DFT results

formula	symmetry	system	theory	result
In4NAs3	Pmm2	-2% biaxial strain in the (010) plane	LDA	longest As–X distance (X = first-shell neighbor) 2.652 Å; relative change in the (010) interplanar spacing 1.584 %
orthorhombic InAlAsP	Pmm2	-1% uniaxial deformation along [100]	PBE	longest As–X distance (X = first-shell neighbor) 2.629 Å; mean strain normal to the load axis 0.257 %
orthorhombic ordered MnP₀.₅As₀.₅	Pmn2₁	-3% equibiaxial strain in (001)	PBEsol	longest As–X distance (X = first-shell neighbor) 2.647 Å; relative change in the (001) interplanar spacing 2.411 %
orthorhombic CuGaAsBr	I2₁2₁2₁	-	PBE	longest As–X distance (X = first-shell neighbor) 2.423 Å
orthorhombic In₃NAs₂	Imm2	+1% equibiaxial strain in (001)	PBEsol	longest As–X distance (X = first-shell neighbor) 2.650 Å; relative change in the (001) interplanar spacing -1.313 %
AlGaPAs	Pmc21	at 1 GPa	PBEsol	longest As–X distance (X = first-shell neighbor) 2.443 Å; volume strain εV -1.234 %
InAlAsSb	Pm	+2.25% uniaxial strain along [100]	r²SCAN	longest As–X distance (X = first-shell neighbor) 2.733 Å
orthorhombic GaAlNAs	Pmm2	+2.25% equibiaxial strain in (001)	PBE	longest As–X distance (X = first-shell neighbor) 2.419 Å; relative change in the (001) interplanar spacing -2.730 %
orthorhombic Al₃P₂As	Imm2	-1% uniaxial deformation along [001]	PBEsol	longest As–X distance (X = first-shell neighbor) 2.452 Å; mean strain normal to the load axis 0.343 %
Ga8As5Sb3	Cm	+1.5% uniaxial strain along [001]	PBE	longest As–X distance (X = first-shell neighbor) 2.574 Å; mean strain normal to the load axis -0.321 %
monoclinic ordered In₀.₄Al₀.₆As	C2	-1% equibiaxial strain in (001)	PBEsol	longest As–X distance (X = first-shell neighbor) 2.628 Å; relative change in the (001) interplanar spacing 0.864 %
Al4PAs3	Cm	-2.25% biaxial strain in the (001) plane	PBEsol	longest As–X distance (X = first-shell neighbor) 2.449 Å; relative change in the (001) interplanar spacing 1.868 %
Ta2AsP	Imm2	+4.5% uniaxial strain along [010]	PBE	longest As–X distance (X = first-shell neighbor) 2.646 Å; mean strain normal to the load axis -1.525 %